The (105) surface of YRhGe2 [Immm] was studied in DFT-r2SCAN, where its surface energy equals 1.2 J/m2.
Within r2SCAN+rVV10, the (010) facet of SrY₂Si₃O₁₀ [P1̄, No. 2] is found to have a surface energy of 0.9 J/m2.
Within r2SCAN+rVV10, the (310) facet of Rb₂Te₃ [Pnma, No. 62] is found to have a surface energy of 0.3 J/m2.
Within DFT-r2SCAN, the (112̄3) facet of Li₃BiS₃ [R3̄, No. 148] is found to have a surface energy of 0.3 J/m2.
The (111̄) facet of In₃GaN₄ [Cm, No. 8] was studied in DFT-r2SCAN, where its surface energy equals 1.4 J/m2.
The (100) surface of KSrNb2O6 [P4/mmm] was studied in DFT-r2SCAN, where its surface energy equals 1.1 J/m2.
The (011̄8) facet of Sb₈S₃ [R3̄m, No. 166] was studied in r2SCAN+rVV10 (remark: perhaps lowered by a distortion), where its surface energy equals 0.5 J/m2.
The (0001) surface of SrBi2O6 [P-31m] was studied in DFT-r2SCAN (remark: perhaps lowered by a distortion), where its surface energy equals 1.5 J/m2.